DFT results

PET-MAD-S 1.6 (machine-learned potential) predicts that K$_2$SF$_6$ in Fm$\bar{3}$m, No. 225 has a modulus of rigidity (Hill average) of 11.70 GPa, a Young's modulus (Voigt–Reuss–Hill average) of 30.01 GPa, an elastic tensor component C$_{11}$ of 36.74 GPa, an elastic tensor component C$_{12}$ of 16.14 GPa, an elastic tensor component C$_{44}$ of 12.74 GPa and a Poisson's ratio ν$_H$ in the Hill approximation of 0.283.
DFT (r2SCAN) predicts that Ba$_2$TiTaO$_6$ in P4/mmm, No. 123 has a resistivity ρ at 300 K of 20 μΩ-cm.